{"compound": "NiAs-type barium oxide", "space_group": "P6_3/mmc, no. 194", "system": "Br substitutional on O, 6.25% Br doping", "method": "r2SCAN", "remark": "doubtful", "net spin magnetization integrated over the cell [Bohr magnetons]": 0.105, "maximum site-projected spin moment [Bohr magnetons]": 0.003}
{"compound": "tetragonal rutile tin dioxide", "system": "Rh substitutional on Sn, substituted fraction x = 1/16", "method": "LDA", "net spin magnetization integrated over the cell [Bohr magnetons]": 1, "maximum site-projected spin moment [Bohr magnetons]": 0.568}
{"compound": "Al6N5P", "space_group": "P31m, no. 157", "system": "neutral N-site vacancy (site 2 of 2), 36 atoms per supercell", "method": "r²SCAN+D4", "net spin magnetization integrated over the cell [Bohr magnetons]": 1, "maximum site-projected spin moment [Bohr magnetons]": 0.112}
{"compound": "BrCs2HfI5", "space_group": "I4mm, no. 107", "system": "Te substitutional on Br, substituted fraction x = 1/4", "method": "OFR2", "net spin magnetization integrated over the cell [Bohr magnetons]": 1.001, "maximum site-projected spin moment [Bohr magnetons]": 0.357}
{"compound": "TiRuO3", "space_group": "R-3", "system": "neutral Ti vacancy, 40-atom cell", "method": "r2SCAN", "net spin magnetization integrated over the cell [Bohr magnetons]": 2, "maximum site-projected spin moment [Bohr magnetons]": 0.728}
{"compound": "rock salt tin telluride", "system": "W substitutional on Sn, substituted fraction x = 1/16", "method": "r2SCAN", "net spin magnetization integrated over the cell [Bohr magnetons]": 3.983, "maximum site-projected spin moment [Bohr magnetons]": 2.508}
{"compound": "Al4PAsSb2", "space_group": "P3m1", "system": "neutral Al vacancy (next to 3 P and 1 Sb), 32-atom cell", "method": "PBEsol", "remark": "doubtful", "net spin magnetization integrated over the cell [Bohr magnetons]": 0.228, "maximum site-projected spin moment [Bohr magnetons]": 0.011}
{"compound": "α-lead(II) oxide", "system": "Cr substitutional on Pb, substituted fraction x = 1/16", "method": "rVV10", "remark": "doubtful: the cell isn't fully relaxed", "net spin magnetization integrated over the cell [Bohr magnetons]": 4, "maximum site-projected spin moment [Bohr magnetons]": 2.911}
{"compound": "CuSiO3", "space_group": "Pmma", "system": "As substituting for Cu, 1 in 6", "method": "PBEsol+D3(BJ)", "remark": "not the ground state; doubtful: the moment doesn't fit the electron count, so bands are partly filled on this k-mesh", "net spin magnetization integrated over the cell [Bohr magnetons]": 3.134, "maximum site-projected spin moment [Bohr magnetons]": 0.552}
{"compound": "pyrite platinum pernitride", "system": "Nb substitutional on Pt, substituted fraction x = 1/8", "method": "r²SCAN-L", "net spin magnetization integrated over the cell [Bohr magnetons]": 1, "maximum site-projected spin moment [Bohr magnetons]": 0.710}
{"compound": "perovskite yttrium scandate", "system": "Fe substitutional on Sc, 12.5% Fe doping", "method": "PBEsol", "remark": "doubtful: two programs disagree under PBEsol", "net spin magnetization integrated over the cell [Bohr magnetons]": 5, "maximum site-projected spin moment [Bohr magnetons]": 3.889}
{"compound": "Cr4MnS8Zn", "space_group": "F-43m, no. 216", "system": "neutral S-site vacancy (next to 3 Cr and 1 Zn), 28 atoms per supercell", "method": "rMS-RPBEl", "net spin magnetization integrated over the cell [Bohr magnetons]": 14, "maximum site-projected spin moment [Bohr magnetons]": 4.232}